DFT results

crystal  symmetry  system  functional  remark  equilibrium activation energy of diffusion by Ni vacancies, from its most stable site (Ni-rich) [eV]  equilibrium activation energy of diffusion by Ni vacancies, from its most stable site (Si-rich) [eV]
Ni3Si  Pm-3m  dissolved Fe, rich limits set by the pure elements or spontaneous vacancies, ignoring other compounds  PBEsol on r²SCAN geometries  the same calculation in r2SCAN missed its lab check; this route is in doubt  3.29  2.09
Ni2Si  Pnma  dissolved K, rich limits set by the pure elements or spontaneous vacancies, ignoring other compounds  optB86b-vdW on r²SCAN geometries  the same calculation in r2SCAN missed its lab check; this route is in doubt  4.01  1.37